rMS-RPBEl gives LaCoSi (P4/nmm) a D(E) averaged from about 0.4 eV below to about 0.4 eV above EF of 0.602 states/eV per atom, a spin polarisation near the Fermi level of 17.79 % and a maximum local spin moment of 0.567 μ_B.

WC predicts that Sc3Sb2Se (Immm) (-2.4% uniaxial strain along [100]) has a D(E) averaged from about 0.2 eV below to about 0.2 eV above EF of 0.386 states/eV per atom.

HSE06 predicts that CoIr3Ge4 (Pm) (remark: doubtful: it relaxed to a cell whose proportions differ from the given one's by over 8%) has a formation energy of -0.32 eV atom⁻¹.

PET-OMat-S (machine-learned potential) predicts that WTiCN (R3m) (pressure: 7.5 GPa) (remark: without LO-TO splitting) has a highest optical phonon frequency at Γ of 722 cm^-1.